Computed values

PET-OMat-S (machine-learned potential) run on GdYIn2Al4 in P4/mmm, 1 + 1 superlattice finished: elastic constant C44 = 44.82 GPa, Poisson's ratio (Hill average) = 0.228, longitudinal speed of sound in a polycrystal = 4.621 km/s, transverse speed of sound in a polycrystal = 2.744 km/s, elastic Debye temperature = 325.6 K
MACE-MPA-0 (machine-learned potential) run on tetragonal Co4 Fe1 Pd3 in I4/mmm, No. 139 finished: elastic constant C44 = 106.7 GPa, highest zone-centre vibration of the computed cell = 216.4 cm⁻¹, Poisson's ratio (Hill average) = 0.303, longitudinal speed of sound in a polycrystal = 5.441 km/s, transverse speed of sound in a polycrystal = 2.894 km/s, elastic Debye temperature = 410.0 K
PET-OMat-S (machine-learned potential) run on Ir2Co2SiGe in P4/nmm, 2 + 2 superlattice finished: elastic constant C44 = 30.93 GPa, Poisson's ratio (Hill average) = 0.380, longitudinal speed of sound in a polycrystal = 4.846 km/s, transverse speed of sound in a polycrystal = 2.130 km/s, elastic Debye temperature = 303.9 K
DFT-PBEsol run on hexagonal Li1 P1 Sr1 in P-6m2, No. 187 finished: elastic constant C44 = 21.24 GPa, Poisson's ratio (Hill average) = 0.217, longitudinal speed of sound in a polycrystal = 5.251 km/s, transverse speed of sound in a polycrystal = 3.156 km/s, elastic Debye temperature = 372.0 K